tetragonal NiBe12 (#139) by PET-OMat-S (machine-learned potential) -> lowest optical phonon at the zone centre (negative if imaginary) 95.75 cm⁻¹